Simulation summary

formula; space group; case; method; remark; result
ZrCu2Tl2Se4; C2/m, monoclinic; +0.5% isotropic strain within the (001) plane; HSE; -; average volume per atom 23.9 A^3/atom
MgCdTe2; Amm2; +2% uniaxial strain along [010]; PET-OMAD-S (machine-learned potential); -; average volume per atom 34.1 A^3/atom
Al5InP2As4; P3m1; +2% uniaxial strain along [1-100]; PET-OMAD-S (machine-learned potential); -; average volume per atom 23.1 A^3/atom
TaNb3As2N2; Cm; -; PET-MAD-S 1.6 (machine-learned potential); without LO-TO splitting; highest-frequency Γ mode without LO–TO splitting 494 cm-1
lanthanum bismuthide; P4/mmm, tetragonal; at a pressure of 1.5 GPa; SCAN; -; density of states within about 0.2 eV of the Fermi energy 0.387 states/eV per atom
C3H5NSe2; P-1, triclinic; -; r2SCAN+rVV10; doubtful: it includes the strain energy of another functional's geometry; heat of formation -0.02 eV per atom
HgZnRb2F6; Fm-3m, cubic; -; r²SCAN; doubtful; mh* (harmonic average over directions) 0.965 m_e
In4Ge4Te3S; Pm; -; r2SCAN+D3(BJ); -; "volumetric mass density 5.399 g/cm^3; average nearest-neighbor distance 2.608 Å; a 7.123 Å; unit-cell edge length b 4.127 Å; c-axis length 12.41 Å; lattice parameter β (conventional cell) 100.9 °"